First-principles data

a bilayer of α-In2Se3-type In2S3 (fourfold side up) on α-In2Se3-type In2S3 (fourfold side down) midway between AbBcA BaCcB and AbBcA CbAaC stacking, under a vertical pressure of 1 GPa, sites lettered from the bottom, anions in capitals
functional: HSE06-D3(BJ) on r2SCAN+rVV10 geometries
remark: not checked against measurements; a layer's own planes slip at some shifts, so it may keep its form only by symmetry; sensitive to the layer spacing, which this method didn't relax
energy (enthalpy) relative to AbBcA BaCcB stacking: 42.16 meV per unit cell